At the rev-vdW-DF2 level, W substituting for Sc in NiAs-type ScTe in P63/mmc (5.56% W) shows an average DOS within approximately ±0.4 eV of the Fermi level of 0.827 states/eV per atom.
At the r2SCAN meta-GGA level, Ba2Pt5Ga4 in Fmmm, no. 69 shows an average DOS within approximately ±0.4 eV of the Fermi level of 0.367 states/eV per atom.
At the HISS level, the point defect Hf_{Sc} in ScZrTe in P4/nmm, no. 129 (sublattice concentration 1/8) shows an average DOS within approximately ±0.4 eV of the Fermi level of 0.487 states/eV per atom.
According to PBEsol+SOC, TbNi4Au in F-43m has an average DOS within approximately ±0.4 eV of the Fermi level of 1.793 states/eV per atom, a highest spin magnetic moment among all atomic sites of 5.840 μ_B and a maximum on-site orbital magnetic moment (absolute value) of 1.185 μ_B.
At the r2SCAN meta-GGA level, the point defect Fe_{Cu} (next to 3 Ag and 9 Cu) in Ag3Cu2 in R-3m, no. 166 (sublattice concentration 1/16) shows an average DOS within approximately ±0.4 eV of the Fermi level of 0.308 states/eV per atom, a spin polarization near the Fermi level of -10.32 %, a net μ_spin per cell of 2.881 μ_B and a highest spin magnetic moment among all atomic sites of 3.086 μ_B.
According to DFT (PBEsol), the point defect Ge_{Al} (site 2 of 2) in La12AgAl3 in P4/mmm, no. 123 (sublattice concentration 1/6) has an average DOS within approximately ±0.4 eV of the Fermi level of 1.204 states/eV per atom.
According to DFT (PBEsol), the neutral point defect V_{Co} (site 1 of 2) in G-phase Ti6Co7Al16 (supercell of 29 atoms) has an average DOS within approximately ±0.4 eV of the Fermi level of 0.693 states/eV per atom.
According to EV93, Ni17Si in P-6m2, no. 187 (well-separated dopants) has an average DOS within approximately ±0.4 eV of the Fermi level of 1.446 states/eV per atom, a spin polarization near the Fermi level of -64.19 %, a net μ_spin per cell of 17.89 μ_B and a highest spin magnetic moment among all atomic sites of 0.668 μ_B.